Simulation summary

* CuNCO (P21/m): r²SCAN+D3(BJ) (remark: doubtful) lattice parameter c 5.713 Å
* ordered Ge1.5Si0.5C3 (R3m): rev-vdW-DF2 cell volume per atom 10.9 Å³/atom
* NiAs-type BaO: r2SCAN median ħω of optical transitions 8.053 eV
* Au4CuAg4 (I-42m): HSEsol average DOS within approximately ±0.2 eV of the Fermi level 0.223 states/eV per atom
* Ga6AlP3As4 (Imm2): PET-MAD-S 1.6 (machine-learned potential) B_0 69 GPa
* C16H24I4CuN2 (C2): N12 net magnetization 0.02 μ_B/atom
* CH2As4 (P1): rev-vdW-DF2 formation enthalpy 0.38 eV/atom
* TiTe3 (P4/mmm): PBEsol+SOC average DOS within approximately ±0.2 eV of the Fermi level 1.072 states/eV per atom, largest atomic spin magnetic moment 1.498 Bohr magnetons, magnitude of the largest atomic orbital magnetic moment 0.004 Bohr magnetons
* Cu2CdGeTe4 (I-4), -4.5% biaxial strain in the (001) plane: r2SCAN out-of-plane strain ε_⊥ for the (001) orientation 5.291 %
* K3SbBr6 (Fm-3m): LDA (remark: doubtful: it includes the strain energy of another functional's geometry) formation enthalpy -1.44 eV/atom
* Cu6Fe2SnS8 (P-4m2), -1.5% biaxial strain in the (001) plane: PBEsol (remark: not the ground state) average DOS within approximately ±0.4 eV of the Fermi level 0.459 states/eV per atom, spin polarization ratio near the Fermi energy 19.87 %, largest atomic spin magnetic moment 2.198 Bohr magnetons, energy relative to the unstrained structure 2.856 meV per atom, mean in-plane stress σ_∥ (positive = tensile) -1.677 GPa
* Fe2Pt2MnNi2 (C2/m): PBEsol calculated bandgap energy 0.00 eV
* SrPbHgO2Cl2 (Cm), in the BaPbHgO2Cl2 lattice: HSE06 B_0 18 GPa
* Sc2AuGa3 (P3m1), +5.4% [0001]/[11-20] shear strain: LAK average DOS within approximately ±0.2 eV of the Fermi level 0.232 states/eV per atom
* MnFe6Ge (P-6m2), +3.6% strain along [11-20], no Poisson relaxation: r2SCAN spin polarization ratio near the Fermi energy -38.05 %, largest atomic spin magnetic moment 3.618 Bohr magnetons, energy relative to the unstrained structure -30.51 meV per atom, σ (uniaxial, tension positive) 4.571 GPa
* ordered Sc2SSe0.5Te1.5 (Imm2): BEEF-vdW formation enthalpy -1.14 eV/atom
* Fe8GaC4 (I4/m): HSE06 net magnetization 1.21 μ_B/atom
* W2CrMn3 (R-3m): TM (remark: doubtful: it includes the strain energy of another functional's geometry) formation enthalpy -0.02 eV/atom
* YHfNO2 (I212121): PBEsol (remark: without LO-TO splitting) highest Γ-point phonon frequency 851 cm⁻¹
* Pb4SnSe3Te2 (I4mm): GFN1-xTB (tight binding) (remark: without LO-TO splitting) highest Γ-point phonon frequency 192 cm⁻¹
* YScTl2S4 (P2/m): HSE06 formation enthalpy -1.58 eV/atom
* Ba2FeTaO6 (P4/mmm), +1.6% biaxial strain in the (001) plane, other dimensions held: r2SCAN (remark: not the ground state) nearest-neighbor distance averaged over all atoms 2.168 Å, distance from iron to the closest atom in its first coordination shell 2.044 Å, longest Fe–neighbour distance in the first coordination sphere 2.199 Å
* Hf3SnSe7Te (P3m1), (0001) plane strained biaxially by +2.4%: r²SCAN+rVV10 lattice parameter a 3.885 Å, lattice parameter c 24.97 Å, theoretical density 6.790 g/cc, nearest-neighbor distance averaged over all atoms 2.719 Å, distance from selenium to the closest atom in its first coordination shell 2.695 Å, longest Se–neighbour distance in the first coordination sphere 2.735 Å
* InAl2As3 (Imm2): LDA transverse elastic wave velocity in the polycrystal 2.864 km/s, Θ_D (elastic) 329.5 K
* CuGa3As2Se2 (P-4m2): r2SCAN electron band mass 0.05 m_0
* CH4N2Te (Pnma): r²SCAN+D3(BJ)-ATM+SOC electron band mass 1.13 m_0
* NbZrN2 (P-6m2), in the HfZrN2 lattice: r2SCAN nearest-neighbor distance averaged over all atoms 2.265 Å, average distance from the Nb site to its 6 nearest neighbors 2.250 Å
* Ta3Co2Cu3 (P-62m): EAM (force field) modulus of rigidity (Hill average) 55.00 GPa, Hill Young's modulus E_H 148.3 GPa, second-order elastic constant C11 249.3 GPa, second-order elastic constant C12 121.6 GPa, second-order elastic constant C13 150.1 GPa, second-order elastic constant C33 161.9 GPa
* BaLaAl2O6 (P4/mmm): LDA average DOS within approximately ±0.2 eV of the Fermi level 0.745 states/eV per atom
* Ta2Pt9Ni (P4/mmm): r2SCAN (remark: doubtful; without LO-TO splitting) highest Γ-point phonon frequency 220 cm⁻¹
* ordered GeSe0.75Te0.25 (Pm): optPBE-vdW (remark: doubtful) electron band mass 0.31 m_0
* Sn2GePb (P-6m2), (10-10) plane strained biaxially by -0.8%: r2SCAN average DOS within approximately ±0.2 eV of the Fermi level 0.139 states/eV per atom, energy relative to the unstrained structure 1.224 meV per atom, mean in-plane stress σ_∥ (positive = tensile) -0.674 GPa